Calculations on the gas-phase formation of ScH2Cl and HCl from ScHCl2 and H2 by protonolysis with PBE0-D3(BJ)//ωB97X-D3(BJ) (remark: the same calculation in ωB97M-V missed its lab check on transition metals' reaction enthalpies) yield a ΔH of reaction at 298 K of 215.4 kJ mol⁻¹. Calculations on the exchange reaction Ta(CH3)3Cl2(g) + Zn(C2H5)2(g) → Ta(C2H5)(CH3)2Cl2(g) + Zn(C2H5)(CH3)(g) with PW6B95-D3(BJ)//ωB97X-D3(BJ) (remark: not checked against measurements) yield a ΔH of reaction at 298 K of -13.7 kJ mol⁻¹. With PBE0-D3(BJ)//ωB97X-D3(BJ), we obtain for the gas-phase formation of Y(CH3O)Cl2 and HCl from YCl3 and CH3OH by protonolysis (remark: the same calculation in ωB97M-V missed its lab check on transition metals' reaction enthalpies) a ΔH of reaction at 298 K of 32.5 kJ mol⁻¹. With PW6B95-D3(BJ)//ωB97X-D3(BJ), we obtain for the gas-phase ligand exchange SiH2F2 + BH3 → SiH3F + BH2F (remark: not checked against measurements) a ΔH of reaction at 298 K of -3.4 kJ mol⁻¹. With PBE0-D3(BJ)//ωB97X-D3(BJ), we obtain for the gas-phase formation of InBrF2 and HF from InF3 and HBr by protonolysis a ΔH of reaction at 298 K of -85.8 kJ mol⁻¹. With r²SCAN-D4//ωB97X-D3(BJ), we obtain for the exchange reaction MoO2I2(g) + Al(C2H5)3(g) → MoO2(C2H5)I(g) + Al(C2H5)2I(g) (remark: not checked against measurements) a ΔH of reaction at 298 K of -47.4 kJ mol⁻¹. Calculations on the gas-phase insertion reaction of SiCl2 with Nb(CH3)3Cl2 giving Nb(SiCl3)(CH3)3Cl with PBE0-D3(BJ)//ωB97X-D3(BJ) (remark: the same calculation in ωB97M-V missed its lab check on transition metals' reaction enthalpies) yield a ΔH of reaction at 298 K of -112.1 kJ mol⁻¹. Calculations on the gas-phase oxidative addition Ru(CH3)Cp(CO) + Cl2 → Ru(CH3)CpCl2(CO) with ωB97M-V//ωB97X-D3(BJ) (remark: this method missed its lab check on transition metals' reaction enthalpies) yield a ΔH of reaction at 298 K of -253.2 kJ mol⁻¹, a molar Gibbs energy change on reaction at 100 °C and a pressure of 1 bar of -188.7 kJ mol⁻¹, a molar Gibbs energy change on reaction at 200 °C and a pressure of 1 bar of -171.5 kJ mol⁻¹, a molar Gibbs energy change on reaction at 300 °C and a pressure of 1 bar of -154.5 kJ mol⁻¹ and a molar Gibbs energy change on reaction at 400 °C and a pressure of 1 bar of -137.5 kJ mol⁻¹. With PBE0-D3(BJ)//ωB97X-D3(BJ), we obtain for the gas-phase protolysis Ti(CH3)Cl3 + CH3OH → Ti(CH3O)(CH3)Cl2 + HCl (remark: the same calculation in ωB97M-V missed its lab check on transition metals' reaction enthalpies) a ΔH of reaction at 298 K of -5.8 kJ mol⁻¹. With r²SCAN-D4//ωB97X-D3(BJ), we obtain for the gas-phase formation of Re(NH2NH)F5 and HF from ReF6 and N2H4 by protonolysis (remark: the same calculation in ωB97M-V missed its lab check on transition metals' reaction enthalpies; spin-contaminated; strong spin-orbit coupling is left out) a ΔH of reaction at 298 K of -79.3 kJ mol⁻¹. Calculations on the gas-phase ligand exchange PtH(CH3)2Cp + BH3 → PtH2(CH3)Cp + BH2CH3 with PW6B95-D3(BJ)//ωB97X-D3(BJ) (remark: not checked against measurements) yield a ΔH of reaction at 298 K of -76.9 kJ mol⁻¹. With r²SCAN-D4//ωB97X-D3(BJ), we obtain for the exchange reaction Mo(CH2CHCH2)4(g) + Al(CH3)3(g) → Mo(CH2CHCH2)3(CH3)(g) + Al(CH2CHCH2)(CH3)2(g) (remark: not checked against measurements) a ΔH of reaction at 298 K of 61.6 kJ mol⁻¹.